First-principles data

With harmonic transition-state theory on RPBE//rev-vdW-DF2, we obtain for the decomposition of surface-bound BHCl to surface-bound BH and chlorine adatom on W(110) a log10 of the forward rate constant in s⁻¹ at 200 °C of 6.4, a log10 of the forward rate constant in s⁻¹ at 300 °C of 7.4, a log10 of the forward rate constant in s⁻¹ at 400 °C of 8.2 and a log10 of the reverse rate constant in s⁻¹ at 300 °C, per site at unit coverages of 2.1.
With harmonic transition-state theory on rev-vdW-DF2, we obtain for Ir(c-C(CH2)CHCHCHCH)* → Ir* + c-C(CH2)CHCHCHCH* on Ir(211) (remark: this method missed its lab check on barriers) a log10 of the forward rate constant in s⁻¹ at 200 °C of 2.3, a log10 of the forward rate constant in s⁻¹ at 300 °C of 4.2, a log10 of the forward rate constant in s⁻¹ at 400 °C of 5.6 and a log10 of the reverse rate constant in s⁻¹ at 300 °C, per site at unit coverages of 7.9.
Calculations on Rh(CH2CCH2)(CO)2* → Rh(CO)2* + CH2CCH2* over the Si-terminated (011) facet of RhSi (MnP-type structure, b < a < c) with harmonic transition-state theory on r2SCAN+rVV10//rev-vdW-DF2 (remark: the same calculation in rev-vdW-DF2 missed its lab check on barriers) yield a log10 of the forward rate constant in s⁻¹ at 200 °C of 3.0, a log10 of the forward rate constant in s⁻¹ at 300 °C of 4.8, a log10 of the forward rate constant in s⁻¹ at 400 °C of 6.2 and a log10 of the reverse rate constant in s⁻¹ at 300 °C, per site at unit coverages of 5.0.
Calculations on Cl–Si bond cleavage in adsorbed SiCl on Mo(111), leaving Cl* and Si* with harmonic transition-state theory on optB88-vdW//rev-vdW-DF2 (remark: the same calculation in rev-vdW-DF2 missed its lab check on barriers; no saddle was found on the path) yield a log10 of the forward rate constant in s⁻¹ at 200 °C of 13.0, a log10 of the forward rate constant in s⁻¹ at 300 °C of 13.1, a log10 of the forward rate constant in s⁻¹ at 400 °C of 13.1 and a log10 of the reverse rate constant in s⁻¹ at 300 °C, per site at unit coverages of 2.0.
Calculations on the splitting of adsorbed SiH3Cl into adsorbed SiH3 and one chlorine adatom on the silicon-terminated (210) face of TiSi (axis lengths b < c < a) with harmonic transition-state theory on optB88-vdW//rev-vdW-DF2 (remark: the same calculation in rev-vdW-DF2 missed its lab check on barriers) yield a log10 of the forward rate constant in s⁻¹ at 200 °C of 12.4, a log10 of the forward rate constant in s⁻¹ at 300 °C of 12.5, a log10 of the forward rate constant in s⁻¹ at 400 °C of 12.5, a log10 of the reverse rate constant in s⁻¹ at 300 °C, per site at unit coverages of 9.5 and a log10 of the reaction probability per gas-surface collision at 300 °C of 0.0.
Calculations on the reaction N2H4* → 2 NH2* on Ru(0001) precovered with 1.3 PhEt per nm² (1.59 nm² cell, PhEt: ethylbenzene) with harmonic transition-state theory on rev-vdW-DF2 (remark: this method missed its lab check on clean surfaces' barriers) yield a log10 of the forward rate constant in s⁻¹ at 200 °C of 10.6, a log10 of the forward rate constant in s⁻¹ at 300 °C of 11.1, a log10 of the forward rate constant in s⁻¹ at 400 °C of 11.4 and a log10 of the reverse rate constant in s⁻¹ at 300 °C, per site at unit coverages of -4.6.
With harmonic transition-state theory on rev-vdW-DF2, we obtain for the reaction Rh(acac)(CO)2* + O* → Rh(CH3C(O)CHC(CH2)O)(CO)2* + OH* on Rh(111) precovered with 5.1 O per nm² (1.57 nm² cell, acac: acetylacetonate) (remark: this method missed its lab check on clean surfaces' barriers; may be too fast, as any rise to the separated fragments isn't counted) a log10(kf/s⁻¹) at 200 °C, per site at unit coverages of 2.9, a log10(kf/s⁻¹) at 300 °C, per site at unit coverages of 4.5 and a log10(kf/s⁻¹) at 400 °C, per site at unit coverages of 5.7.
With harmonic transition-state theory on RPBE//rev-vdW-DF2, we obtain for the reaction CH2C(CH)N* → CH2CN* + CH* on Si-terminated TaSi2(10-12) a log10 of the forward rate constant in s⁻¹ at 200 °C of 6.0, a log10 of the forward rate constant in s⁻¹ at 300 °C of 7.3, a log10 of the forward rate constant in s⁻¹ at 400 °C of 8.2 and a log10 of the reverse rate constant in s⁻¹ at 300 °C, per site at unit coverages of 8.0.
Calculations on the reaction Ti(N(CH3)2)(Cp)* → Ti(N(CH3)2)* + (Cp)* on Al-terminated Al3Ti(110) with harmonic transition-state theory on r2SCAN+rVV10//rev-vdW-DF2 (remark: the same calculation in rev-vdW-DF2 missed its lab check on barriers; the program warned about an electronic state) yield a log10 of the forward rate constant in s⁻¹ at 200 °C of -11.0, a log10 of the forward rate constant in s⁻¹ at 300 °C of -6.7, a log10 of the forward rate constant in s⁻¹ at 400 °C of -3.6 and a log10 of the reverse rate constant in s⁻¹ at 300 °C, per site at unit coverages of 5.0.
Calculations on the surface reaction CHOH_ads → COH_ads + H_ads on CoSi2(110), Co/Si termination with harmonic transition-state theory on rev-vdW-DF2 (remark: this method missed its lab check on barriers) yield a log10 of the forward rate constant in s⁻¹ at 200 °C of 3.4, a log10 of the forward rate constant in s⁻¹ at 300 °C of 5.1, a log10 of the forward rate constant in s⁻¹ at 400 °C of 6.3 and a log10 of the reverse rate constant in s⁻¹ at 300 °C, per site at unit coverages of 7.7.
Calculations on the reaction SiBr* → Br* + Si* on Mo/Si-terminated tetragonal MoSi2(110) with harmonic transition-state theory on optB88-vdW//rev-vdW-DF2 (remark: the same calculation in rev-vdW-DF2 missed its lab check on barriers) yield a log10 of the forward rate constant in s⁻¹ at 200 °C of 12.2, a log10 of the forward rate constant in s⁻¹ at 300 °C of 12.3, a log10 of the forward rate constant in s⁻¹ at 400 °C of 12.3 and a log10 of the reverse rate constant in s⁻¹ at 300 °C, per site at unit coverages of 8.3.
Calculations on SiCl2CH2CHCH2(ads) → CH2CHCH2(ads) + SiCl2(ads) on mixed-terminated (Ni/Si) NiSi(111) with harmonic transition-state theory on optB88-vdW//rev-vdW-DF2 (remark: the same calculation in rev-vdW-DF2 missed its lab check on barriers; the saddle has no imaginary mode on a rigid slab) yield a log10 of the forward rate constant in s⁻¹ at 200 °C of -2.5, a log10 of the forward rate constant in s⁻¹ at 300 °C of 0.2, a log10 of the forward rate constant in s⁻¹ at 400 °C of 2.1 and a log10 of the reverse rate constant in s⁻¹ at 300 °C, per site at unit coverages of -3.7.
Calculations on the dissociation of adsorbed SiH3OCH(CH3)2 into adsorbed SiH2OCH(CH3)2 and adsorbed H on the Si-terminated (021) surface of C49-TiSi2 (indexed with a < c < b) with harmonic transition-state theory on RPBE//rev-vdW-DF2 (remark: the barrier may be too low, as DFT didn't follow the whole path; the reactant is unbound in this method, so this means little) yield a log10 of the forward rate constant in s⁻¹ at 200 °C of 10.6, a log10 of the forward rate constant in s⁻¹ at 300 °C of 10.8 and a log10 of the forward rate constant in s⁻¹ at 400 °C of 11.0.
Calculations on the reaction Al(N(CH3)2)Cl2* → Al(N(CH3)2)Cl* + Cl* on Al/Rh-terminated RhAl(110) with harmonic transition-state theory on RPBE//rev-vdW-DF2 yield a log10 of the forward rate constant in s⁻¹ at 200 °C of 11.4, a log10 of the forward rate constant in s⁻¹ at 300 °C of 11.6, a log10 of the forward rate constant in s⁻¹ at 400 °C of 11.8, a log10 of the reverse rate constant in s⁻¹ at 300 °C, per site at unit coverages of 9.7 and a log10 of the reaction probability per gas-surface collision at 300 °C of 0.0.
With harmonic transition-state theory on RPBE//rev-vdW-DF2, we obtain for MoOBr(ads) → MoO(ads) + Br(ads) on Si-terminated Mo3Si(110) a log10 of the forward rate constant in s⁻¹ at 200 °C of 5.4, a log10 of the forward rate constant in s⁻¹ at 300 °C of 6.6, a log10 of the forward rate constant in s⁻¹ at 400 °C of 7.5 and a log10 of the reverse rate constant in s⁻¹ at 300 °C, per site at unit coverages of 11.5.
Calculations on the reaction Me-amd* → CH3NC(CH3)NCH2* + H* on Co/Si-terminated CoSi(100) (Me-amd: N,N'-dimethylacetamidinate) with harmonic transition-state theory on RPBE//rev-vdW-DF2 yield a log10 of the forward rate constant in s⁻¹ at 200 °C of 4.8, a log10 of the forward rate constant in s⁻¹ at 300 °C of 6.1, a log10 of the forward rate constant in s⁻¹ at 400 °C of 7.1 and a log10 of the reverse rate constant in s⁻¹ at 300 °C, per site at unit coverages of 9.6.